Within r²SCAN+rVV10 shifted to the HSE06 gap, orthorhombic CsTbSiS4 in P2_12_12_1, No. 19 (remark: 4f levels left out) is found to have a direct absorption onset at α = 1 μm⁻¹ of 4.15 eV, a computed energy difference ΔE (absorption onset minus band gap) of 0.26 eV, a direct absorption onset at α = 10 μm⁻¹ of 4.51 eV, a direct absorption coefficient at 589 nm of 0.00 per μm and a theoretical maximum power conversion efficiency of a 0.5 μm thick solar cell from direct absorption of 0.0 %.